## β-Si₃N₄(10-10) slab capped with 4.5 NH₂/nm² and 4.5 NH/nm², etch step (*N)3Si(OH) + H2O(g) → (*N)2Si(OH)2 + *NH (H2O breaking the Si-N back bond, with a neighbouring group of the surface as the proton's relay), computational cell spanning 1.32 nm² in the surface plane
r2SCAN+rVV10 results
E_HOMO − E_vac of the slab before reaction: -4.98 eV
vacuum-referenced lowest unoccupied eigenvalue of the slab prior to the step: -0.76 eV
dipole change Δμ per cell along the outward surface normal (adsorbed-product state minus starting surface): -0.12 e Å

## low-cristobalite SiO₂(101) carrying 4.9 single (Q³) SiOH groups per 100 Å², reaction O-Zr(NEtMe)3* → O-Zr(NEtMe)(NMeCHMe)* + HNEtMe (hydrogen transfer between ligands; following O-H* + Zr(NEtMe)4 → O-Zr(NEtMe)3* + HNEtMe; the grafted Zr is bonded to one O and one OH of the surface), calculated in a cell of 1.63 square nanometers
r2SCAN+rVV10 results
E_HOMO − E_vac of the slab before the reaction step: -4.76 eV
lowest unoccupied eigenvalue of the slab prior to the step (E_vac = 0): -1.18 eV
Δμz per cell at the TS relative to the surface before reaction (z along the outward normal): -0.03 e Å

## H-passivated Si(110), reaction GeH3SiH3(g) + H* → GeH3* + SiH4(g) (exchange with a surface group; the molecule's Ge atom gives one of its own H atoms to the leaving group, and takes the surface's) at a surface Si atom, calculated in a cell of 1.25 square nanometers
r2SCAN+rVV10 results
remark: its k-points omit Γ, so the gap may be too wide
E_HOMO − E_vac of the slab before the reaction step: -5.30 eV
lowest unoccupied eigenvalue of the slab prior to the step (E_vac = 0): -3.23 eV
post-reaction HOMO level of the slab relative to E_vac (any gaseous by-product removed): -5.33 eV
slab LUMO energy relative to vacuum after the reaction step (any gaseous product removed): -3.27 eV

## hydroxylated α-Al₂O₃(0001) with 15.3 bridging OH per nm², reaction O-H* + O-Al(iBu)2* → (O)2Al(iBu)* + isobutane (later ligand exchange; following O-H* + Al(iBu)3 → O-Al(iBu)2* + isobutane; the grafted Al is bonded to one O and one OH of the surface), calculated in a cell of 1.37 square nanometers
r2SCAN+rVV10 results
E_HOMO − E_vac of the slab before the reaction step: -5.14 eV
lowest unoccupied eigenvalue of the slab prior to the step (E_vac = 0): -1.17 eV
Δμz per cell at the TS relative to the surface before reaction (z along the outward normal): 0.40 e Å

## (100)-oriented Si₀.₅Ge₀.₅ with a 2×1 surface whose dimer atoms each carry one H, etch step (*Si)Ge(OH)3 + H2O(g) → *SiH + Ge(OH)4(g) (H2O breaking the last Ge-Si back bond; once the site has reacted with 2 H2O), at the Ge atom initially coordinated to three O at 1.78, 1.79 and 1.80 Å and one Si at 2.39 Å, breaking the 2.39 Å bond, 1.22 nm² supercell
r2SCAN+rVV10 results
remark: its k-points omit Γ, so the gap may be too wide; may include the relief of strain in an etched pit; one random arrangement of the alloy
E_HOMO of the reacted slab (E_vac = 0, any gas product removed): -5.09 eV

## AlN(11-20) (clean surface), reaction Si2H6(g) → SiH3* + SiH3* (dissociative adsorption; SiH3 goes to the N atom and SiH3 to the Al atom) at two bonded surface atoms (bare Al and bare N), calculated in a cell of 1.07 square nanometers
r2SCAN+rVV10 results
remark: its k-points omit Γ, so the gap may be too wide
E_HOMO − E_vac of the slab before the reaction step: -6.06 eV
lowest unoccupied eigenvalue of the slab prior to the step (E_vac = 0): -2.03 eV

## GaN(10-10), with one OH on each top Ga and one H on each top N, etch step *Ga + *NH2 + HBr(g) → *Ga-Br + NH3(g) (HBr turning NH2 into NH3; once the site has reacted with 1 HBr), 0.99 nm² cell
r2SCAN+rVV10 results
remark: other bonds change too
E_HOMO of the reacted slab (E_vac = 0, any gas product removed): -6.85 eV
lowest unoccupied energy level of the slab relative to vacuum after the reaction step and removal of any gaseous product: -5.22 eV
change in perpendicular dipole moment per cell from the starting surface to the end of the step (positive towards the vacuum, any evolved gas removed): -0.67 e Å

## (2×1)-reconstructed Ge(100) surface with each dimer atom capped by a single Br, etch step (*Ge)2(*GeBr)GeBr + HCl(g) → (*Ge)2GeBrCl + *GeHBr (HCl breaking the Ge-Ge dimer bond), computational cell spanning 1.28 nm² in the surface plane
r2SCAN+rVV10 results
remark: its k-points omit Γ, so the gap may be too wide
E_HOMO − E_vac of the slab before reaction: -6.04 eV
vacuum-referenced lowest unoccupied eigenvalue of the slab prior to the step: -4.78 eV

## H-terminated 4H-SiC(000-1) (one H per surface C atom), etch step (*Si)3CH + H(g) → (*Si)2CH2 + *Si• (H• breaking the C-Si back bond, from the C side), computational cell spanning 0.98 nm² in the surface plane
r2SCAN+rVV10 results
remark: on the hexagonally stacked one of this polytype's two terraces
E_HOMO − E_vac of the slab before reaction: -4.08 eV
vacuum-referenced lowest unoccupied eigenvalue of the slab prior to the step: -1.15 eV
transition-state shift in the cell's outward dipole moment, referenced to the surface before the step: -0.07 e Å